First-principles data

crystal, symmetry, system, method, remark, result, experiment
Ti8C2N3, C2/m, at 12 GPa, HSE06, -, "near-Fermi-level density of states (DOS, window half-width ≈ 0.4 eV) 0.355 states/eV per atom", -
BiAsS, Pnma, -, r2SCAN+D3(BJ), -, "near-Fermi-level density of states (DOS, window half-width ≈ 0.4 eV) 0.069 states/eV per atom", -
ZrMoSi, Pnma, +1.5% biaxial strain in the (001) plane, vdW-DF3-opt1, -, "near-Fermi-level density of states (DOS, window half-width ≈ 0.4 eV) 0.491 states/eV per atom", -
Ag2InSbSe4, Cmme, -, LDA, -, "near-Fermi-level density of states (DOS, window half-width ≈ 0.4 eV) 0.256 states/eV per atom", -
FePtCu, Imm2, up-up-down spin configuration, WC, -, "near-Fermi-level density of states (DOS, window half-width ≈ 0.4 eV) 0.833 states/eV per atom; near-EF spin polarization -8.27 %; largest single-site spin moment (m_max) 2.936 μ_B; energy relative to the FM-initialized state 156.5 meV per Fe atom", -
CoPdAu2In, P3m1, -, HISS, -, "near-Fermi-level density of states (DOS, window half-width ≈ 0.4 eV) 0.321 states/eV per atom; largest single-site spin moment (m_max) 2.058 μ_B", -
FeGe2, P4/mmm, spins alternating (110) planes, MS0, -, "near-Fermi-level density of states (DOS, window half-width ≈ 0.4 eV) 0.281 states/eV per atom; largest single-site spin moment (m_max) 1.240 μ_B; energy difference E − E(FM start) 5.49 meV per Fe atom", "FeGe2 (I4/mcm): ordered moment = 1 μB (for Fe, 4.2 K, approximate)"
ZrTiNi2Ge2, Pmn2_1, fixed HfZrNi2Ge2 cell, r²SCAN, "doubtful: the average over energy may be far from the value at the Fermi level itself, and can even change the other way", "near-Fermi-level density of states (DOS, window half-width ≈ 0.4 eV) 0.499 states/eV per atom", -
Hf4SnS9Te, P3m1, -, rev-vdW-DF2, -, "near-Fermi-level density of states (DOS, window half-width ≈ 0.4 eV) 0.156 states/eV per atom", -
Mn6C2O, P-42_1m, -, r²SCAN, -, "near-Fermi-level density of states (DOS, window half-width ≈ 0.4 eV) 0.449 states/eV per atom; near-EF spin polarization -9.26 %; largest single-site spin moment (m_max) 3.421 μ_B; ΔE relative to the P42/mnm configuration -5.602 meV per atom", -
Ti8Mn3Ag, P4/mmm, -, PBEsol, -, "near-Fermi-level density of states (DOS, window half-width ≈ 0.4 eV) 1.220 states/eV per atom", -
TaNb5As6, Amm2, -, optB88-vdW, -, "near-Fermi-level density of states (DOS, window half-width ≈ 0.4 eV) 0.326 states/eV per atom", -